DFT results

With r2SCAN+rVV10 with HSE06 band edges, we obtain for the IrF3(10-14)/cubic HfO2(110) heterojunction a valence offset (film less substrate) of 1.30 eV and a conduction offset (film less substrate) of -0.901 eV.
With r2SCAN+rVV10, we obtain for a Si2CN4(100)/MnO2(100) stack a work of separation of 1.84 J/m², a shortest distance across of 1.66 Å and an interface dipole of -0.0309 eV.
With r2SCAN+rVV10 with HSE06 band edges, we obtain for P-4m2 AlGaAs2(112) [zincblende (110)] on P42/mnm CoF2(100) a valence offset (film less substrate) of 2.95 eV and a conduction offset (film less substrate) of -0.263 eV.
With r²SCAN, we obtain for ZrN on a-HfO2 (remark: a learned potential made the glass; this method failed a lab check: effective work function on HfO₂) an effective work function of 3.44 eV.
With r2SCAN+rVV10, we obtain for a Gd3NbO7(010)/MgS(100) stack a work of separation of 0.827 J/m², a shortest distance across of 1.86 Å and an interface dipole of 0.678 eV.
With r2SCAN+rVV10, we obtain for a stack of two HfS2 monolayers a normal stiffness of 59.6 GPa/nm, a shear stiffness of 16.2 GPa/nm and a gap between the layers' outermost nuclei of 3.02 Å.
Calculations on L10 PdAg (P4/mmm) with r²SCAN yield a density of 11.12 g/cm³, an energy above competing phases of 16 meV/atom, a cohesive energy of 3.55 eV/atom and a states at Fermi level of 0.37 per eV per atom.
Calculations on Sc6Sn2O (Fm-3m) with r²SCAN yield a shear modulus of 46 GPa and a Young's modulus of 117 GPa.
With r2SCAN+rVV10, we obtain for a PtGe2(010)/Ge4As2Te7(0001) stack (remark: this method failed a lab check: work of separation) a work of separation of 0.625 J/m².
Calculations on monolayer CaI2 stacked on monolayer WTeS with r2SCAN+rVV10 with HSE06 band edges yield an electron barrier from the lower sheet into the upper of 1.95 eV.
Calculations on a BeSiN2(010)/BAs(110) stack with r2SCAN+rVV10 yield a work of separation of 1.57 J/m², a shortest distance across of 1.56 Å and an interface dipole of -0.601 eV.
With r2SCAN+rVV10, we obtain for an AcH2(110)/Zn2SnO4(010) [spinel (110)] stack (remark: this method failed a lab check: work of separation) a work of separation of 3.23 J/m².
With r2SCAN+rVV10, we obtain for a Nb2GaC(0001)/rhombohedral BaTiO3(11-20) stack a shortest distance across of 2.14 Å and an interface dipole of 1.15 eV.
Calculations on an Ag(110)/InGa3N4(010) [wurtzite (11-20)] Schottky contact with r2SCAN+rVV10 with HSE06 band edges (remark: this method failed a lab check: a barrier's change between two metals on one substrate) yield an electron barrier of 0.439 eV and a hole barrier of 1.75 eV.
With r²SCAN, we obtain for rock-salt ZrN an energy given off on taking up solid Mg of 0.00 eV per Mg atom and a mass that the first step takes up as Mg of 0.0 %.
Calculations on the ferroelectric orthorhombic ZrO2(100)/AgTcO4(001) heterojunction with r2SCAN+rVV10 with HSE06 band edges yield a valence offset (film less substrate) of -0.327 eV and a conduction offset (film less substrate) of 2.66 eV.
With r2SCAN+rVV10, we obtain for a Hf(0001)/Cu3VS4(110) stack (remark: this method failed a lab check: work of separation) a work of separation of 2.77 J/m².
Calculations on a Li3NbO4(110)/Ge(110) stack with r2SCAN+rVV10 yield a work of separation of 0.657 J/m², a shortest distance across of 1.93 Å and an interface dipole of -1.36 eV.
With r2SCAN+rVV10, we obtain for R-3 CaSnF6(01-12) on P63/mmc MoSe2(0001) a work of separation of 0.257 J/m², a shortest distance across of 3.02 Å and an interface dipole of 0.0721 eV.
Calculations on a HfSiO4(101)/Ca3V2O8(11-2) stack with r2SCAN+rVV10 yield a work of separation of 1.69 J/m², a shortest distance across of 2.09 Å and an interface dipole of -0.908 eV.
With r2SCAN+rVV10, we obtain for a CoSi2(111)/AgGaS2(110) stack a shortest distance across of 2.27 Å and an interface dipole of 0.554 eV.
With r2SCAN+rVV10 with HSE06 band edges, we obtain for an YMg(100)/CdGeAs2(100) Schottky contact (remark: this method failed a lab check: a barrier's change between two metals on one substrate) an electron barrier of -0.0479 eV and a hole barrier of 0.502 eV.
Calculations on a Mn2Au(110)/SrPd2(111) stack with r2SCAN+rVV10 yield a work of separation of 2.12 J/m², a shortest distance across of 2.66 Å and a contact potential of 1.74 eV.
Calculations on Fm-3m PbS(110) on R3m GeTe(11-20) with r2SCAN+rVV10 yield a work of separation of 0.918 J/m², a shortest distance across of 2.47 Å and an interface dipole of -0.746 eV.